Simulation summary

OC(O)CCO adsorbed on Ir(100) by rev-vdW-DF2 (remark: this method missed its lab check) -> energy of formation from H2O(g), CH4(g) and H2(g) 4.52 eV